First-principles data

NbAl in Fd-3m, No. 227; HSE12; density of states within about 0.2 eV of the Fermi level 0.381 states/eV per atom
Hf2RhCu in P4/mmm, No. 123; r2SCAN+SOC; density of states within about 0.2 eV of the Fermi level 0.902 states/eV per atom; mean Fermi velocity 3.611 10⁵ m/s
SrAuGaN in P4/nmm, No. 129; HISS+SOC (remark: doubtful); density of states within about 0.2 eV of the Fermi level 0.183 states/eV per atom
CaAuGe in P63/mmc, No. 194, using the CaPtGe cell parameters; r2SCAN; density of states within about 0.2 eV of the Fermi level 0.717 states/eV per atom; Drude plasma energy (mean over directions) 5.475 eV; Drude plasma energy (in the basal plane) 5.996 eV; Drude plasma energy (along c) 4.247 eV; resistivity times mean free path, ρλ (mean over directions) 10.73 10⁻¹⁶ Ω m²; resistivity times mean free path, ρλ (in the basal plane) 10.23 10⁻¹⁶ Ω m²
D019 WCo3 in P63/mmc, No. 194; r2SCAN; density of states within about 0.2 eV of the Fermi level 0.588 states/eV per atom; spin polarisation near the Fermi level 18.57 %; largest spin moment on one atom 0.737 μB
MgRh2ZnGa2 in P-3m1; PBEsol; density of states within about 0.2 eV of the Fermi level 0.391 states/eV per atom; Drude plasma energy (mean over directions) 6.130 eV; Drude plasma energy (in the basal plane) 6.412 eV; Drude plasma energy (along c) 5.523 eV; resistivity times mean free path, ρλ (mean over directions) 9.938 10⁻¹⁶ Ω m²; resistivity times mean free path, ρλ (in the basal plane) 9.345 10⁻¹⁶ Ω m²
IrRh4Al5 in P4/m, No. 83; LAK; density of states within about 0.2 eV of the Fermi level 0.239 states/eV per atom
Zr3Ti3Ge2Sb in P-62m, No. 189; HSE06; density of states within about 0.2 eV of the Fermi level 0.329 states/eV per atom
La2NiGa in P4/mmm; PBEsol+SOC; density of states within about 0.2 eV of the Fermi level 0.806 states/eV per atom
Al5P3BiSb in R3m, +1.8% shear strain between [1-100] and [0001]; r2SCAN; density of states within about 0.2 eV of the Fermi level 0.048 states/eV per atom; energy relative to the unstrained cell 0.792 meV/atom; shear stress 0.581 GPa
ordered Al2As0.5Sb0.5Bi in P2/m, No. 10, at 0.5 GPa; LDA; density of states within about 0.2 eV of the Fermi level 0.436 states/eV per atom
Mn2Fe3 in Fmmm, No. 69, at 12 GPa; r2SCAN; density of states within about 0.2 eV of the Fermi level 0.955 states/eV per atom; spin polarisation near the Fermi level 51.55 %; largest spin moment on one atom 2.633 μB
Pd2InAl in Fm-3m; HSE06; density of states within about 0.2 eV of the Fermi level 0.256 states/eV per atom; mean Fermi velocity 13.12 10⁵ m/s
AgInSn in P2/m; HSE06; density of states within about 0.2 eV of the Fermi level 0.362 states/eV per atom
Ti3VC2As2 in P3m1, No. 156, using the Ti3VC2Sb2 cell parameters; HSE06; density of states within about 0.2 eV of the Fermi level 0.384 states/eV per atom
MoNbCN in P21/m, No. 11, using the TiNbCN cell parameters; PBEsol; density of states within about 0.2 eV of the Fermi level 0.471 states/eV per atom
CaCu4As2 in R-3m, No. 166; BEEF-vdW; density of states within about 0.2 eV of the Fermi level 0.176 states/eV per atom
PtNi2Zn in I-4m2; PBEsol+SOC; density of states within about 0.2 eV of the Fermi level 1.155 states/eV per atom; largest spin moment on one atom 0.509 μB; largest orbital moment on one atom, in size 0.066 μB
Y3GaSe2 in Immm, No. 71, (001) in-plane biaxial strain of -1%; revTPSS; density of states within about 0.2 eV of the Fermi level 0.221 states/eV per atom
Hf2VTiN4 in Pmm2; r2SCAN; density of states within about 0.2 eV of the Fermi level 0.326 states/eV per atom; spin polarisation near the Fermi level -2.09 %; largest spin moment on one atom 1.830 μB
NiAu2Zn in Pmmm; LDA; density of states within about 0.2 eV of the Fermi level 0.502 states/eV per atom; mean Fermi velocity 5.896 10⁵ m/s
La2IrTe in R-3m, No. 166; BEEF-vdW; density of states within about 0.2 eV of the Fermi level 0.694 states/eV per atom; mean Fermi velocity 3.855 10⁵ m/s; shear modulus (Hill average) 27.29 GPa; Young's modulus (Hill average) 71.15 GPa; elastic constant C11 95.38 GPa; elastic constant C12 38.39 GPa
B2 LuZn in Pm-3m, No. 221; HSE06; density of states within about 0.2 eV of the Fermi level 0.540 states/eV per atom; mean Fermi velocity 6.304 10⁵ m/s
CuPtAl2 in Pmmm, No. 47; LDA; density of states within about 0.2 eV of the Fermi level 0.282 states/eV per atom; mean Fermi velocity 8.045 10⁵ m/s